DFT results

r2SCAN+rVV10 gives the (0001) surface plane of KZnAs (space group P-6m2) a surface formation energy of 0.6 J/m².
DFT-r2SCAN gives Cu2NiV2O8 (space group P21/c) a shear elastic modulus of 58 GPa and an E-modulus of 150 GPa.
r2SCAN, calibrated predicts that Rb2LiSbF6 (space group Fm-3m) has an antimony-121 chemical isomer shift of -12.44 mm/s.
DFT-r2SCAN gives SnRe2O6 (space group P-31m) a formation enthalpy of -1.6 eV/atom.